Simulation summary

Q: What does a collision-limit estimate on ωB97M-V//PBE0-D3(BJ) give for the gas-phase reaction NbF4I → NbF4 + I (remark: not checked against measurements)?
A: The log10 of an upper bound on the high-pressure rate constant in s⁻¹ (200 °C) is -3.6, the log10 of an upper bound on the high-pressure rate constant in s⁻¹ (300 °C) is 0.0 and the log10 of an upper bound on the high-pressure rate constant in s⁻¹ (400 °C) is 2.5.

Q: What does a collision-limit estimate on r2SCAN-D4//PBE0-D3(BJ) give for the gas-phase reaction Ag(OtBu) → Ag + OtBu (remark: not checked against measurements)?
A: The log10 of an upper bound on the high-pressure rate constant in s⁻¹ (200 °C) is -3.9, the log10 of an upper bound on the high-pressure rate constant in s⁻¹ (300 °C) is -0.4 and the log10 of an upper bound on the high-pressure rate constant in s⁻¹ (400 °C) is 2.1.

Q: What does a collision-limit estimate on r2SCAN-D4//PBE0-D3(BJ) give for the gas-phase reaction Ti(OEt)4 → Ti(OEt)3 + OEt (remark: not checked against measurements)?
A: The log10 of an upper bound on the high-pressure rate constant in s⁻¹ (200 °C) is -22.5, the log10 of an upper bound on the high-pressure rate constant in s⁻¹ (300 °C) is -14.9 and the log10 of an upper bound on the high-pressure rate constant in s⁻¹ (400 °C) is -9.5.

Q: What does a collision-limit estimate on CCSD(T)//PBE0-D3(BJ) give for the gas-phase reaction SnHBr3 → SnHBr2 + Br (remark: not checked against measurements)?
A: The log10 of an upper bound on the high-pressure rate constant in s⁻¹ (200 °C) is -16.6, the log10 of an upper bound on the high-pressure rate constant in s⁻¹ (300 °C) is -10.7 and the log10 of an upper bound on the high-pressure rate constant in s⁻¹ (400 °C) is -6.5.

Q: What does a collision-limit estimate on CCSD(T)//PBE0-D3(BJ) give for the gas-phase reaction Ir(allyl)(CO)2 → Ir(allyl)(CO) + CO (remark: not checked against measurements)?
A: The log10 of an upper bound on the high-pressure rate constant in s⁻¹ (200 °C) is -7.4, the log10 of an upper bound on the high-pressure rate constant in s⁻¹ (300 °C) is -3.0 and the log10 of an upper bound on the high-pressure rate constant in s⁻¹ (400 °C) is 0.2.

Task: estimate the a collision-limit estimate on PBE0-D3(BJ) result for the gas-phase reaction InMe3(OH2) → InMe3 + H2O (remark: not checked against measurements).
Answer: log10 of an upper bound on the high-pressure rate constant in s⁻¹ (200 °C) 12.4

Task: estimate the a collision-limit estimate on CCSD(T)//PBE0-D3(BJ) result for the gas-phase reaction TaCl5(PMe3) → TaCl5 + PMe3 (remark: not checked against measurements).
Answer: log10 of an upper bound on the high-pressure rate constant in s⁻¹ (200 °C) 3.4, log10 of an upper bound on the high-pressure rate constant in s⁻¹ (300 °C) 5.9 and log10 of an upper bound on the high-pressure rate constant in s⁻¹ (400 °C) 7.7

Q: What does a collision-limit estimate on CCSD(T)//PBE0-D3(BJ) give for the gas-phase reaction AlH3(OH2) → AlH3 + H2O (remark: not checked against measurements)?
A: The log10 of an upper bound on the high-pressure rate constant in s⁻¹ (200 °C) is 7.7, the log10 of an upper bound on the high-pressure rate constant in s⁻¹ (300 °C) is 9.1 and the log10 of an upper bound on the high-pressure rate constant in s⁻¹ (400 °C) is 10.1.

Task: estimate the a collision-limit estimate on PBE0-D3(BJ) result for the gas-phase reaction TeI → Te + I (remark: not checked against measurements; spin-orbit coupling is treated only roughly).
Answer: log10 of an upper bound on the high-pressure rate constant in s⁻¹ (200 °C) -6.4, log10 of an upper bound on the high-pressure rate constant in s⁻¹ (300 °C) -2.8 and log10 of an upper bound on the high-pressure rate constant in s⁻¹ (400 °C) -0.3

Q: What does a collision-limit estimate on ωB97M(2)//PBE0-D3(BJ) give for the gas-phase reaction TeH(NEtMe) → TeH + NEtMe (remark: not checked against measurements; spin-orbit coupling is treated only roughly)?
A: The log10 of an upper bound on the high-pressure rate constant in s⁻¹ (200 °C) is -1.1, the log10 of an upper bound on the high-pressure rate constant in s⁻¹ (300 °C) is 2.2 and the log10 of an upper bound on the high-pressure rate constant in s⁻¹ (400 °C) is 4.5.

Q: What does a collision-limit estimate on r2SCAN-D4//PBE0-D3(BJ) give for the gas-phase reaction Sn(NCO)4 → Sn(NCO)3 + NCO (remark: not checked against measurements)?
A: The log10 of an upper bound on the high-pressure rate constant in s⁻¹ (200 °C) is -17.6, the log10 of an upper bound on the high-pressure rate constant in s⁻¹ (300 °C) is -11.3 and the log10 of an upper bound on the high-pressure rate constant in s⁻¹ (400 °C) is -7.0.

Q: What does a collision-limit estimate on CCSD(T)//PBE0-D3(BJ) give for the gas-phase reaction S(NEt2)2 → S(NEt2) + NEt2 (remark: not checked against measurements)?
A: The log10 of an upper bound on the high-pressure rate constant in s⁻¹ (200 °C) is -1.3, the log10 of an upper bound on the high-pressure rate constant in s⁻¹ (300 °C) is 2.4 and the log10 of an upper bound on the high-pressure rate constant in s⁻¹ (400 °C) is 5.1.

Task: estimate the a collision-limit estimate on ωB97M(2)//PBE0-D3(BJ) result for the gas-phase reaction WI6 → WI5 + I (remark: not checked against measurements).
Answer: log10 of an upper bound on the high-pressure rate constant in s⁻¹ (200 °C) 11.8 and log10 of an upper bound on the high-pressure rate constant in s⁻¹ (300 °C) 12.9

Q: What does a collision-limit estimate on PBE0-D3(BJ) give for the gas-phase reaction Si(OEt)4 → Si(OEt)3 + OEt (remark: not checked against measurements)?
A: The log10 of an upper bound on the high-pressure rate constant in s⁻¹ (200 °C) is -32.1, the log10 of an upper bound on the high-pressure rate constant in s⁻¹ (300 °C) is -22.7 and the log10 of an upper bound on the high-pressure rate constant in s⁻¹ (400 °C) is -16.1.

Q: What does a collision-limit estimate on r2SCAN-D4//PBE0-D3(BJ) give for the gas-phase reaction GeH2Cl2 → GeH2Cl + Cl (remark: not checked against measurements)?
A: The log10 of an upper bound on the high-pressure rate constant in s⁻¹ (200 °C) is -26.1, the log10 of an upper bound on the high-pressure rate constant in s⁻¹ (300 °C) is -18.6 and the log10 of an upper bound on the high-pressure rate constant in s⁻¹ (400 °C) is -13.3.

Q: What does a collision-limit estimate on ωB97M-V//PBE0-D3(BJ) give for the gas-phase reaction Hf(SiH3)4 → Hf(SiH3)3 + SiH3 (remark: not checked against measurements)?
A: The log10 of an upper bound on the high-pressure rate constant in s⁻¹ (200 °C) is -9.4, the log10 of an upper bound on the high-pressure rate constant in s⁻¹ (300 °C) is -4.6 and the log10 of an upper bound on the high-pressure rate constant in s⁻¹ (400 °C) is -1.3.